Calculated properties

r2SCAN predicts that IrTiGe (space group P-62c, #190) has an electronic density of states at the Fermi level N(EF) of 0.42 per eV per atom.

r²SCAN+rVV10 gives OsLi3Br8 (space group C222, #21) a net magnetization of 0.00 μB per atom.

r2SCAN gives ScY3C2Te2 (space group P3m1, #156) a number of electrons in occupied 4d states per Y atom of 1.9, a number of electrons in occupied 3d states per Sc atom of 1.6, a number of electrons in occupied 2p states per C atom of 3.5, a centroid of the occupied C 2p PDOS (EF = 0) of -1.70 eV, a number of electrons in occupied 5s states per Te atom of 1.7 and a centroid of the occupied Te 5s PDOS (EF = 0) of -11.54 eV.

r2SCAN gives AlAuPd6 (space group P4/mmm, #123) a distance between the nearest palladium and aluminum atoms of 2.69 angstrom, a distance between nearest palladium atoms of 2.69 angstrom and a distance between the nearest palladium and gold atoms of 2.80 angstrom.